Calculated properties

Q: What does r2SCAN give for EuFeCoP2 (I-4m2)?
A: The formation enthalpy is -0.88 eV per atom.